Computed values

We ran hybrid DFT (HSE06) on SrGe2S5 [Fd-3m] and found that its calculated E_g (direct) is 3.28 eV. When CsSb2 [C2/m] is calculated with r2SCAN+rVV10, the main component V_zz of the antimony EFG tensor is -52.62 10²¹ V/m², the asymmetry parameter of the electric field gradient at the antimony site is 0.17 and the highest ¹²¹Sb NQR frequency is 206.03 MHz. When InSb2Se4Br [R3m] is calculated with r2SCAN+rVV10, the enthalpy of formation is -0.47 eV per atom. When potassium cyanamide [P21] is calculated with hybrid DFT (HSE06), the calculated E_g (direct) is 4.37 eV.